Computed values

formula	case	theory	remark	result
amorphous Si$_3$N$_4$ with surface densities of 4.3 NH$_2$ and 4.3 NH per nm²	reaction Mo(CO)6 → Mo(CO)5* + CO at a full inhibitor layer of acetic acid (bound by AcOH + NH2* → C2H3O2* + NH3; 4.3 per nm²), less one molecule per cell,, 1.16 nm² cell, gas at 10 Pa	transition-state theory on optB88-vdW//r2SCAN+rVV10	not checked against measurements; its edge-sharing tetrahedra may be unusually reactive; one patch of a glass that a learned potential made; the slab has a lower form; with estimated vibrations	log10 of the forward rate constant from the adsorbed state (s⁻¹) at 250 °C 1.0
a-SiO$_2$ (4.1 OH/nm²)	reaction O-[C3H9Si]* + MoOCl4 → O-MoOCl3* + [C3H9Si]Cl at a full inhibitor layer of (dimethylamino)trimethylsilane (bound by SiMe3(NMe2) + H* → SiC3H9* + C2H7N; 2.8 per nm²), less one molecule per cell,, 1.45 nm² cell, gas at 10 Pa	transition-state theory on rev-vdW-DF2//r2SCAN+rVV10	not checked against measurements; from a constrained structure, not a true saddle; one patch of a glass that a learned potential made; the slab has a lower form; with estimated vibrations	log10 of the forward rate constant from the adsorbed state (s⁻¹) at 400 °C -2.3